## B₄N₂PAs (Pmm2)
rev-vdW-DF2 results
density of states within about 0.2 eV of the Fermi level: 0.032 states/eV per atom

## SiHBr₃ (P6₃)
vdW-DF-cx results
remark: doubtful: it relaxed to a cell whose proportions differ from the given one's by over 8%
volume: 29.8 Å³/atom

## Ir₂BaBAs (I4mm), shear strain of +5.4% between the [110] and [001] directions
DFT-LDA results
density of states within about 0.2 eV of the Fermi level: 0.278 states/eV per atom
energy relative to the unstrained cell: 8.531 meV/atom
shear stress: 2.726 GPa

## CuCoBa₂N (P4/mmm)
PET-OMat-S (machine-learned potential) results
formation energy: -0.24 eV/atom

## CuAg₉ (C2/m)
EAM (force field) results
remark: without LO-TO splitting
highest zone-center phonon: 183 cm-1

## SnZnNa₂Te₄ (I-4)
hybrid DFT (HSE06) results
volume: 36.3 Å³/atom

## Ru₂TiTa (P4/mmm)
hybrid DFT (HSE06) results
density of states within about 0.2 eV of the Fermi level: 0.523 states/eV per atom
mean Fermi velocity: 5.256 10⁵ m/s

## Al₄Cu₃IrTa₄ (Amm2), under an applied pressure of 10 GPa
MACE-MPA-0 (machine-learned potential) results
volume: 14.2 Å³/atom

## NiPdCo₄ (Amm2)
EAM (force field) results
remark: without LO-TO splitting
highest zone-center phonon: 296 cm-1

## Na₂K₂PoTe (P4/nmm)
DFT (PBEsol) results
bulk modulus: 17 GPa

## ZnIrCa₂O₆ (C2/m)
PET-OMat-S (machine-learned potential) results
lowest optical phonon at the zone centre (negative if imaginary): 86.54 cm⁻¹

## Pb₃Cu₂Se₃Te₂ (R-3m)
DFT (r2SCAN) results
density of states within about 0.2 eV of the Fermi level: 0.694 states/eV per atom

## Mn4CuAl5 (P4/mmm)
PBEsol+DMFT results
largest lasting moment of a d shell in the paramagnet: 2.254 μB
largest instantaneous moment of a d shell: 2.754 μB

## Hf2Nb2B3 (C2/m), +2% biaxial strain in the (001) plane
DFT (PBEsol) results
volume: 14.7 Å³/atom

## GaAlRe₂Si₂ (I-4m2)
PET-OMAD-S (machine-learned potential) results
formation energy: -0.44 eV/atom

## CoB (I4₁/amd), under biaxial strain of -1% in the (001) plane
DFT (r2SCAN) results
strain normal to the (001) plane: 0.816 %